Simulation summary

InGaZnO4 (amorphous, 6.9 surface OH per nm²), surface Ga atom (bonded to 5 O; 2.1 Å below the adsorbate-free surface's top heavy atom) beside intact adsorbed InCl3, adsorbate coverage of 0.86 per nm² | HSE06 ΔSCF on r2SCAN+rVV10 geometries (remark: its lab check passed, but had no case like this; one small patch, and a learned potential made the glass; the surface is metastable, as it has a lower form; partly dissociated, with a bond stretched by over 18%; its calibration, in a metal, may not carry over; a bond of the surface opens) | Ga 2p3/2 core-level binding energy (CLBE, from the surface's pre-adsorption vacuum level, aligned to one measured peak): 1121.99 eV
pristine GaN(10-10), surface Ga atom (bonded to 3 N, and to O of the adsorbate; 0.1 Å above the adsorbate-free surface's top heavy atom) beside reacted MeOH (split into CH3O (on Ga) and H (on N)), adsorbate coverage of 1.01 per nm² | PBEsol ΔSCF on r2SCAN+rVV10 geometries (remark: its lab check passed, but had no case like this; its calibration, in a metal, may not carry over; other products may be lower) | Ga 2p3/2 core-level binding energy (CLBE, from the surface's pre-adsorption vacuum level, aligned to one measured peak): 1121.60 eV